Computed values

- BaAg (Cmcm): r2SCAN mean Bader basin volume (Ba) 34.1 Å³, mean Bader basin volume (Ag) 38.8 Å³
- Pt3PdZr4 (Pm, no. 6): r2SCAN mean Bader basin volume (Zr) 13.8 Å³, mean Bader basin volume (Pd) 22.3 Å³, mean Bader basin volume (Pt) 25.1 Å³
- SrV13O18 (P1): r²SCAN+U mean Bader basin volume (Sr) 18.8 Å³, mean Bader basin volume (V) 8.2 Å³, mean Bader basin volume (O) 11.9 Å³
- Al9Pd3Sr2 (C2/c, no. 15): r2SCAN mean Bader basin volume (Sr) 17.4 Å³, mean Bader basin volume (Pd) 31.3 Å³, mean Bader basin volume (Al) 13.7 Å³
- Cu3TiP4O16 (Pm, no. 6): r2SCAN mean Bader basin volume (Cu) 10.1 Å³, mean Bader basin volume (Ti) 7.3 Å³, mean Bader basin volume (P) 2.8 Å³, mean Bader basin volume (O) 15.0 Å³
- LiOsO4 (P2/c): r2SCAN mean Bader basin volume (Li) 3.2 Å³, mean Bader basin volume (Os) 9.6 Å³, mean Bader basin volume (O) 13.1 Å³
- Ta4FeTe4 (Pbam, no. 55): r²SCAN+rVV10 mean Bader basin volume (Fe) 13.1 Å³, mean Bader basin volume (Ta) 15.6 Å³, mean Bader basin volume (Te) 39.7 Å³
- Pu3PaNa3Se8 (R-3m, no. 166): r²SCAN+rVV10 mean Bader basin volume (Na) 9.7 Å³, mean Bader basin volume (Pa) 21.0 Å³, mean Bader basin volume (Pu) 21.7 Å³, mean Bader basin volume (Se) 37.9 Å³
- AlAg3Mg2 (Cmmm, no. 65): r2SCAN mean Bader basin volume (Mg) 6.1 Å³, mean Bader basin volume (Ag) 26.5 Å³, mean Bader basin volume (Al) 12.1 Å³
- CuPt7Ge2 (I4/mmm, no. 139): r2SCAN mean Bader basin volume (Pt) 18.0 Å³, mean Bader basin volume (Cu) 10.3 Å³, mean Bader basin volume (Ge) 10.9 Å³
- Y6SnBi2Te3 (C2/m): r²SCAN+rVV10 mean Bader basin volume (Y) 17.3 Å³, mean Bader basin volume (Sn) 42.6 Å³, mean Bader basin volume (Bi) 43.4 Å³, mean Bader basin volume (Te) 42.2 Å³
- Zn2SnSiP4 (I-4): r2SCAN mean Bader basin volume (Zn) 14.6 Å³, mean Bader basin volume (Sn) 21.3 Å³, mean Bader basin volume (Si) 9.0 Å³, mean Bader basin volume (P) 26.5 Å³
- Ta2Ru5Rh (Pbam): r2SCAN mean Bader basin volume (Ta) 12.2 Å³, mean Bader basin volume (Ru) 15.2 Å³, mean Bader basin volume (Rh) 15.4 Å³
- Cr8NiCu3S16 (R3m, no. 160): r2SCAN mean Bader basin volume (Cu) 13.3 Å³, mean Bader basin volume (Ni) 12.8 Å³, mean Bader basin volume (Cr) 9.4 Å³, mean Bader basin volume (S) 21.7 Å³
- manganotantalite (Ta2MnO6): r²SCAN+U mean Bader basin volume (Mn) 9.8 Å³, mean Bader basin volume (Ta) 9.1 Å³, mean Bader basin volume (O) 12.8 Å³
- Ba2Zn4InAl3 (P-4m2): r2SCAN mean Bader basin volume (Ba) 26.7 Å³, mean Bader basin volume (Zn) 23.3 Å³, mean Bader basin volume (In) 26.4 Å³, mean Bader basin volume (Al) 19.8 Å³
- SrBa5Sb4 (C2/m, no. 12): r²SCAN+rVV10 mean Bader basin volume (Ba) 32.8 Å³, mean Bader basin volume (Sr) 24.7 Å³, mean Bader basin volume (Sb) 61.0 Å³
- SnInAg2S4 (Pmn21, no. 31): r²SCAN+rVV10 mean Bader basin volume (Ag) 22.4 Å³, mean Bader basin volume (In) 19.4 Å³, mean Bader basin volume (Sn) 22.3 Å³, mean Bader basin volume (S) 27.6 Å³
- MoP4 (C2/c, no. 15): r2SCAN mean Bader basin volume (Mo) 14.6 Å³, mean Bader basin volume (P) 16.7 Å³
- Bi4La3Ca (Pm-3m, no. 221): r²SCAN+rVV10 mean Bader basin volume (Ca) 15.9 Å³, mean Bader basin volume (La) 25.2 Å³, mean Bader basin volume (Bi) 48.9 Å³
- ScY3Cs4Te8 (R-3m, no. 166): r²SCAN+rVV10 mean Bader basin volume (Cs) 39.5 Å³, mean Bader basin volume (Y) 16.6 Å³, mean Bader basin volume (Sc) 12.5 Å³, mean Bader basin volume (Te) 48.6 Å³
- AgCu4Nd (F-43m, no. 216): r2SCAN mean Bader basin volume (Nd) 17.7 Å³, mean Bader basin volume (Cu) 13.9 Å³, mean Bader basin volume (Ag) 19.2 Å³
- PbTlPdBa (Cmc21, no. 36): r2SCAN mean Bader basin volume (Ba) 28.8 Å³, mean Bader basin volume (Pd) 23.6 Å³, mean Bader basin volume (Tl) 30.5 Å³, mean Bader basin volume (Pb) 32.0 Å³
- Li2Ge2O5 (Ccc2, no. 37): r2SCAN mean Bader basin volume (Li) 3.0 Å³, mean Bader basin volume (Ge) 8.0 Å³, mean Bader basin volume (O) 18.1 Å³
- AmLiF4 (I41/a, no. 88): r2SCAN mean Bader basin volume (Li) 3.1 Å³, mean Bader basin volume (Am) 16.7 Å³, mean Bader basin volume (F) 14.6 Å³
- AuNiMg2 (P4/mmm, no. 123): r2SCAN mean Bader basin volume (Mg) 5.5 Å³, mean Bader basin volume (Ni) 21.9 Å³, mean Bader basin volume (Au) 29.6 Å³
- Ti4Nb4Ru (Fmmm): r2SCAN mean Bader basin volume (Ti) 12.1 Å³, mean Bader basin volume (Nb) 19.7 Å³, mean Bader basin volume (Ru) 24.9 Å³
- Ir7Y3Si4 (C2/m, no. 12): r2SCAN mean Bader basin volume (Y) 13.1 Å³, mean Bader basin volume (Ir) 20.6 Å³, mean Bader basin volume (Si) 10.8 Å³
- MoNdO4Br (P-1, no. 2): r2SCAN mean Bader basin volume (Nd) 16.9 Å³, mean Bader basin volume (Mo) 11.0 Å³, mean Bader basin volume (O) 16.7 Å³, mean Bader basin volume (Br) 37.6 Å³
- filled skutterudite Pt4BaGe12: r2SCAN mean Bader basin volume (Ba) 23.9 Å³, mean Bader basin volume (Pt) 22.4 Å³, mean Bader basin volume (Ge) 18.1 Å³
- Co4NiAgS8 (F-43m, no. 216): r2SCAN mean Bader basin volume (Ag) 18.9 Å³, mean Bader basin volume (Ni) 13.1 Å³, mean Bader basin volume (Co) 9.2 Å³, mean Bader basin volume (S) 18.6 Å³
- ilmenite-type MgSnO3 (R-3): r2SCAN mean Bader basin volume (Mg) 4.8 Å³, mean Bader basin volume (Sn) 10.1 Å³, mean Bader basin volume (O) 13.8 Å³